DFT results

r2SCAN meta-GGA gives Tl2SnS3 (space group Cmcm) (remark: the crystal is unstable) an energy to give off solid S of 0.47 eV per S atom.
r²SCAN+rVV10 predicts that YPS4 (space group P-1) (remark: the crystal is unstable) has an energy to give off solid S of 0.50 eV per S atom.